Compound  Symmetry  Case  Theory  Remark  Result
tetragonal NiIrSr2O6  No. 87  -  r2SCAN meta-GGA  doubtful: the run may have ended in a false, metastable or unconverged electronic or spin state  DOS near E_F (about ±0.2 eV) 0.727 states/eV per atom; spin polarization near the Fermi level -8.10 %
trigonal Al2YbSi2  No. 164  (11-20) surface plane, 12.4-Å-thick slab  HSE06 hybrid DFT  doubtful  DOS near E_F (about ±0.2 eV) 0.046 states/eV per atom
tetragonal Cr4Mo  No. 87  -  DFT-LDA  -  DOS near E_F (about ±0.2 eV) 0.715 states/eV per atom
tetragonal GaZnPdRh  No. 99  (110) surface plane, 10.7-Å-thick slab  DFT-LDA  -  DOS near E_F (about ±0.2 eV) 0.326 states/eV per atom